DFT results

1. interstitial Mn in p-OSG (SiCOH), CH3/Si = 2/3, charge +1, mean over cells' lowest sites: r2SCAN (remark: this method missed its lab check; the glass is a bond-switching model) first-neighbour distance of the Mn atom 2.26 angstrom
2. cubic aluminum arsenide AlAs (F-43m), manganese on the aluminum sublattice at the As-core 30° Shockley partial dislocation, Burgers vector 1/6⟨112⟩, line along ⟨110⟩, glide plane (111), core structure: glide set, with its core atoms paired along the line, one defect per 16.1 Å of line: r2SCAN distance between manganese and its closest atom in the bulk, charge -1 2.51 angstrom, Lowdin charge of Mn, bulk defect in charge state -1 1.09 e, Hirshfeld magnetic moment of Mn in the bulk in charge state -1 4.40 μ_B